DFT results

H-loss channel forming CHCCC⁻ in DEA to gaseous C4H2, parent molecule: butadiyne / PBE0-D3(BJ)//ωB97X-D3(BJ) (remark: not checked against measurements) / thermochemical onset at 0 K: 2.06 eV
molybdenum (110) surface with an ordered (2×1) oxygen adlayer in three-fold hollows at half-monolayer coverage, RuO4 adsorbed, 1.12 nm² cell, gas at 10 Pa / transition-state theory on r2SCAN+rVV10 (remark: not checked against measurements; includes a rearrangement of the surface; the adsorbed molecule has a nearly broken bond) / lg θ_eq for molecular adsorption at 250 °C, with no reactions considered: 0.0
W at the (21-31) twin boundary in hcp Ru, substituting on the most open Ru site, one solute atom per 0.93 nm² / r²SCAN (remark: this method missed its lab check) / segregation energy ΔE_seg from a bulk Ru substitutional site (negative if bound): -0.24 eV
In4AsP3 in P-43m, S on P's site, an ordered alloy / HSE (remark: this method missed its lab check) / highest stable charge state: 1 e / lowest stable net charge: 0.00 e
gas-phase dissociation SnHMe2⁺ → SnHMe + CH3⁺ / ωB97M-V//ωB97X-D3(BJ) (remark: not checked against measurements) / ΔE of dissociation at 0 K: 4.80 eV
the aqueous cleavage of the Ga-N bond of Ga(OH)2(H2O)-NHGa(OH)2(H2O) (a cluster model of GaN) by HO2⁻ (keeping its O-O bond), 3 further explicit waters, etchant at 1 mol/L, a path on which the metal first binds the new group / ωB97M-V/SMD//B3LYP-D4 (remark: this method missed its lab check; includes the metal's uptake of water; the metal may hold too few waters; forms with a further bridge, which can be much lower, were left out) / E_el(reactant complex) − E_el(separated reactants): -131.2 kJ mol⁻¹ / TS1 electronic energy relative to infinitely separated reactants (Ga-O bond forming, H transferring): -80.5 kJ mol⁻¹ / reaction intermediate electronic energy (bond not yet cleaved, incoming non-water group coordinated to the metal, zero at infinitely separated reactants): -122.4 kJ mol⁻¹ / electronic energy of the second transition state (Ga–N bond breaking) with respect to the isolated reactants: -58.3 kJ mol⁻¹ / electronic energy ΔE of the product complex referenced to the free reactants: -128.2 kJ mol⁻¹
peracetic acid oxidation of the Ge–Ge bond of the Ge model cluster Ge(GeH3)2(OH)–GeH3 in water, 3 further explicit waters, etchant at 1 mol/L, one-step oxidation / LC-ωPBE-D3(BJ)/SMD//B3LYP-D4 (remark: this method missed its lab check; the change with temperature is unreliable; B3LYP-D4 and ωB97M-V disagree, so the saddle may be misplaced; ωB97M-V's barriers for Ge and SiGe are far above those from measured etch rates) / log10 k (Eyring, per bond, k in s⁻¹, 80 °C, 1 M etchant): -11.9
indium gallium oxide (amorphous, 1 In per 2 Ga), O vacancy holding one H (charge 0; as H on metal; the missing O was bonded to 3 In and 1 Ga; nearest metals Ga at 1.8 Å, In at 2.2 Å, In at 2.4 Å, In at 2.8 Å and Ga at 3.0 Å) / HSE06 on r2SCAN geometries (remark: not checked against measurements; a learned potential made the glass; this form is never the stable one in HSE06) / RMS field spread σ_B of the whole In, Ga and H EPR hyperfine pattern about its center of gravity: 276.6 mT / overall ESR hyperfine broadening from In, Ga and H nuclei (standard deviation σ, single dominant nucleus excluded): 39.1 mT / spin participation ratio (as a fraction of a cell of about 180 atoms): 0.041